DFT results

compound & symmetry & method & remark & formation energy from the elements [eV atom⁻¹] \\
\hline
orthorhombic Sn$_{3}$GeO$_{8}$ & Pmmm, #47 & BLYP & doubtful: it includes the strain energy of another functional's geometry & -1.32 \\
rhombohedral Al$_{5}$P$_{2}$As$_{2}$Sb & R3m, #160 & SevenNet-0 (machine-learned potential) & - & -0.46 \\
tetragonal CsGaF$_{4}$ & I-4m2, #119 & PBE & - & -2.69 \\
orthorhombic CrB$_{4}$ & Immm, #71 & AM05 & doubtful: it includes the strain energy of another functional's geometry & -0.34 \\